First-principles data

Task: estimate the r2SCAN result for the (10-10) surface of Sc6Sn2Si (P-62m) (6.6 Å film).
Answer: average DOS within approximately ±0.2 eV of the Fermi level 1.442 states/eV per atom

Task: estimate the PET-MAD-S 1.6+D3(BJ) (machine-learned potential) result for Al$_2$B$_4$N$_5$P (R3).
Answer: VRH shear modulus G 60.51 GPa, isotropic Young's modulus in the Voigt–Reuss–Hill (VRH) scheme 152.5 GPa, elastic constant C$_{11}$ 542.3 GPa, elastic constant C$_{12}$ 162.0 GPa, elastic constant C$_{13}$ 15.46 GPa and elastic constant C$_{33}$ 45.82 GPa

Q: What does B3LYP give for a neutral selenium vacancy (site 7 of 8) in PtSn$_2$TiSe$_8$ (P3m1) (36 atoms/cell)?
A: The calculated largest energy gap near the Fermi level is 0.832 eV and the calculated energy of the lowest unoccupied state relative to the highest occupied state is 0.832 eV.

Task: estimate the r2SCAN result for a neutral In-on-Ti antisite (next to 4 Sn and 8 Ti) in Ti5In2Sn (I4/mmm) (40-atom cell, from the pure elements).
Answer: defect formation enthalpy ΔH$_f$ 0.27 eV

Q: What does PET-OMat-S (machine-learned potential) give for cadmium on the silver site in In$_5$AgY (P4/mmm) (site fraction 1/4)?
A: The energy of substitution is 0.34 eV.

Q: What does HSEsol give for the (110) face of Al$_3$ZnY$_4$ (P4/mmm) (5.0 Å thin film)?
A: The E$_{vac}$ − E$_F$ is 3.10 eV.

Q: What does PBEsol give for a neutral selenium vacancy in ordered Cd$_{0.75}$Zn$_{0.25}$Se (P$\bar{4}$3m) (pure-element reservoirs, 32-atom supercell)?
A: The defect formation enthalpy ΔH$_f$ is 2.51 eV.

Q: What does r2SCAN give for the (010) surface of RuPtO4 (P21/c) (9.0 Å film)?
A: The γ$_{surf}$ is 1.80 J m⁻².

Q: What does PET-MAD-S 1.6 (machine-learned potential) give for Cu5Ge (Cmmm)?
A: The VRH shear modulus G is 48.79 GPa, the isotropic Young's modulus in the Voigt–Reuss–Hill (VRH) scheme is 129.5 GPa, the Hill-averaged Poisson ratio is 0.327, the aggregate compressional wave velocity V$_P$ is 4.605 km/s, the transverse sound velocity v$_t$ of the polycrystalline aggregate is 2.334 km/s and the Debye temperature from elastic wave velocities is 339.6 K.

Q: What does r²SCAN+D3(BJ) give for a sheet of GeSeTe (P3m1) (4 layers) (remark: doubtful)?
A: The E$_{vac}$ − E$_F$ is 5.31 eV.

Q: What does HSE06 give for the (10-10) surface of ZrPdSi (P-62m) (17.1 Å film)?
A: The calculated band-gap energy is 0.00 eV.

Q: What does HSE06 give for a neutral tin vacancy (next to 3 Cu) in Sn$_3$CuSr$_3$ (P$\bar{1}$) (pure-element reservoirs, 28-atom supercell) (remark: doubtful: it includes the strain energy of another functional's geometry)?
A: The defect formation enthalpy ΔH$_f$ is 1.41 eV.

Task: estimate the r2SCAN result for the (110) face of Ni$_4$PdFe (C2/m) (12.8 Å thin film).
Answer: E$_{vac}$ − E$_F$ 4.49 eV

Task: estimate the SevenNet-l3i5+D3(BJ) (machine-learned potential) result for CuYS$_2$ (P3m1).
Answer: VRH shear modulus G 23.90 GPa, isotropic Young's modulus in the Voigt–Reuss–Hill (VRH) scheme 65.55 GPa, elastic constant C$_{11}$ 131.6 GPa, elastic constant C$_{12}$ 60.76 GPa, elastic constant C$_{13}$ 59.03 GPa and elastic constant C$_{33}$ 143.5 GPa

Q: What does PBEsol give for cadmium on the gold site (11-fold site) in Sn$_2$Zn$_3$Au$_2$ (P6$_3$/mmc) (site fraction 1/12)?
A: The average DOS within approximately ±0.4 eV of the Fermi level is 0.327 states/eV per atom.

Q: What does r2SCAN give for a neutral aluminum-on-magnesium antisite in AlRh$_2$Mg (P4/mmm) (pure-element reservoirs, 32-atom supercell)?
A: The defect formation enthalpy ΔH$_f$ is -1.49 eV.